Computed values

When a missing Al atom in theta-alumina (charge -1, spin 1, on the Al site with 4 O at a mean 1.77 Å, about C2h symmetry, nucleus: Al with 4 O at 1.74 to 1.81 Å, 3.36 Å from the atom with the most spin, mean of 4 alike) is calculated with PBEsol on HSE06 geometries, the aluminum-27 nuclear quadrupole coupling eQV_zz/h is 7.42 MHz and the Voronoi spin population of the atom is 0.000 electrons.

When a Ge substitutional on N in wurtzite aluminum nitride (charge 0, spin 1/2, about C1 symmetry, nucleus: Al with 3 N at 1.85 to 1.88 Å and 1 Ge at 2.28 Å, 2.28 Å from the atom with the most spin) is calculated with DD-PBE0 on HSE06 geometries, the aluminum-27 nuclear quadrupole coupling eQV_zz/h is 7.22 MHz and the Voronoi spin population of the atom is 0.123 electrons.